Calculations on the transfer of one hydrogen atom from HCOOH* to the surface, leaving COOH*, on Mo(110) initially covered with 2.3 Cp rings/nm² (supercell area of 1.75 nm²) with rev-vdW-DF2 (remark: this method missed its lab check on clean surfaces' barriers; any barrier to entering the layer is left out) yield an ETS − E(gas-phase reactant) of -1.32 eV.